Simulation summary

Formula; Symmetry; System; Method; Remark; Result; measured
MgNi6As3P; P-6m2; -; r2SCAN; -; "density of electronic states g(E) within roughly 0.4 eV on either side of the Fermi level 0.542 states/eV per atom; excess enthalpy over a mechanical mixture of P-6m2 MgNi6As4 and P-6m2 MgNi6P4 -8.387 meV/atom"; -
InAl5As6 (100) surface; C2; 18.3 Å slab; PBEsol; -; ionization energy 5.29 eV; -
GeSi13; Imm2; neutral vacant silicon site (VSi) (site 5 of 7), supercell size: 70 atoms; HSE06; -; calculated E_gap (HOMO-LUMO) 0.181 eV; -
Zr3Sn (001) surface; Cmcm; 7.7 Å slab; r2SCAN; -; "mean distance to the closest neighbouring atom 3.035 Å; film thickness measured between the outermost atomic centers 5.511 Å; minimum atomic pair distance r_min 2.983 Å"; -
Fe2AlSi; P4/mmm; (110) surface, 3.9 Å film; LDA; -; "density of electronic states g(E) within roughly 0.2 eV on either side of the Fermi level 0.945 states/eV per atom; max. atomic spin moment ms 1.710 μB"; -
MnFeCoNi; P3m1; (11-20) surface, 6.1 Å film; HSE06; doubtful; workfunction 3.60 eV; -
WMo3S3Se5; Pm; phosphorus on the sulfur site (PS) (site 1 of 3), 1-in-6 replacement; r2SCAN+D3(BJ); -; "cell length a 5.651 Å; length of lattice vector b 3.266 Å; lattice parameter c 12.62 Å; avg. dopant–NN distance (3 neighbors) 2.405 Å; change in average atomic volume -0.778 %"; -
Mg5Cu4Zn; P4/mmm; -; HSE06; doubtful: it includes the strain energy of another functional's geometry; E_form -0.10 eV/atom; -
hexagonal Ga2S3; -; cadmium on the gallium site (CdGa) (site 2 of 2), 1-in-12 replacement; r2SCAN+D3(BJ); doubtful; calculated max. energy gap near EF 1.678 eV; undoped Ga2S3 (Cc): band gap = 2.8 eV
AuCu4Ag2In2; C2/m; -; PET-OMat-S (machine-learned potential); -; E_form 0.01 eV/atom; -
La3SnSb2; Immm; -; r2SCAN; -; density of electronic states g(E) within roughly 0.4 eV on either side of the Fermi level 0.561 states/eV per atom; -
ScIn2Al2N5; Cm; neutral scandium on the aluminum site (ScAl) (site 2 of 2), 30-atom simulation cell, with respect to the elemental phases; r2SCAN; -; E_f -1.83 eV; -
NbFeB4; P6/mmm; Ru substituting for Fe, 1 in 4; LDA; doubtful: it includes the strain energy of another functional's geometry; substitution energy E_sub 1.16 eV; -
MnAl4 (110) surface; I4/m; 8.8 Å slab; LDA; doubtful: it includes the strain energy of another functional's geometry; E_surf 1.63 J/m^2; -
Ti2V2W3; R-3m; -; HSE06; -; calculated bandgap energy 0.00 eV; -
Nb2Co2In; P4/mbm; (101) surface, 4.2 Å film; HISS; doubtful: it includes the strain energy of another functional's geometry; E_surf 2.33 J/m^2; -
Ta3B2; P4/mbm; iron on the tantalum site (FeTa) (12-fold site), 1-in-18 replacement; PET-OMat-S (machine-learned potential); -; substitution energy E_sub 0.44 eV; -
RuNi2Cu2 (10-11) surface; R-3m; 6.6 Å slab; HSE06; -; workfunction 4.63 eV; -
InBi3Te4 (100) surface; I4/mmm; 6.4 Å slab; HSE03; doubtful: it includes the strain energy of another functional's geometry; E_surf 0.20 J/m^2; -
In2AlAs2Sb (100) surface; I-4m2; 10.8 Å slab; PBEsol; -; E_surf 0.55 J/m^2; -
Y2IrNi3As4; P-4m2; neutral interstitial iridium (Ir_{i}), 30-atom simulation cell, with respect to the elemental phases; mBEEF; doubtful: it includes the strain energy of another functional's geometry; E_f 1.65 eV; -
Sr3Pd8Au; C2/m; neutral Sr vacancy (16-fold site), 36-atom cell, from the pure elements; r2SCAN; -; E_f 2.90 eV; -
Cs2AgIrCl6 (110) surface; Fm-3m; 7.1 Å slab; optB88-vdW; -; calculated bandgap energy 0.62 eV; -
ScNi2AsO6; R3; titanium on the scandium site (TiSc), 1-in-4 replacement; HSE06; doubtful: it includes the strain energy of another functional's geometry; substitution energy E_sub 1.85 eV; -
Pb6SeTe5; Pmmm; antimony on the tellurium site (SbTe) (site 3 of 3), 1-in-10 replacement; r2SCAN; -; "calculated max. energy gap near EF 0.609 eV; calculated E_gap (HOMO-LUMO) 0.000 eV"; -
Li2HOCl; P4mm; neutral vacant hydrogen site (VH), supercell size: 40 atoms; HSE06+D3(BJ); -; "calculated max. energy gap near EF 3.549 eV; calculated E_gap (HOMO-LUMO) 3.470 eV; net spin magnetic moment per cell 1 μB; max. atomic spin moment ms 0.829 μB"; -
CoNi3Cu4; P-4m2; manganese on the cobalt site (MnCo), 1-in-4 replacement; r2SCAN; -; "cell length a 3.561 Å; lattice parameter c 7.006 Å; avg. dopant–NN distance (12 neighbors) 2.531 Å; change in average atomic volume 0.554 %"; -
IrCu2; P-3m1; Pd substituting for Cu, 1 in 18; SevenNet-0 (machine-learned potential); -; substitution energy E_sub -0.18 eV; -
LiZrSe2 (10-10) surface; P-3m1; 9.6 Å slab; r2SCAN; -; density of electronic states g(E) within roughly 0.2 eV on either side of the Fermi level 0.319 states/eV per atom; -
MoPd4; I4/m; -; TM; -; density of electronic states g(E) within roughly 0.4 eV on either side of the Fermi level 0.798 states/eV per atom; -
Pt7ZnCu; P312; -; PBEsol; -; "density of electronic states g(E) within roughly 0.4 eV on either side of the Fermi level 0.847 states/eV per atom; Hill-averaged shear modulus GH 84.80 GPa; E_VRH 229.2 GPa; maximum zone-centre vibrational frequency of the computational cell 207.7 1/cm; excess enthalpy over a mechanical mixture of P-31m Pt7Cu2 and P-31m Pt7Zn2 -13.57 meV/atom; polycrystalline Poisson's ratio ν (Hill average) 0.352"; -
HfNb2P (010) surface; Cmcm; 4.9 Å slab; r2SCAN+SOC; -; calculated bandgap energy 0.00 eV; -